Calculated properties

amorphous InGaZnO<sub>4</sub> quenched at 270 K/ps, Ga atom (bonded to 5 O at 1.90 to 2.11 Å), no defects, quench #4 by r2SCAN with semicore states (remark: such values missed their lab check; a learned potential made the glass) -> ⁷¹Ga quadrupolar coupling constant C_Q -12.3 MHz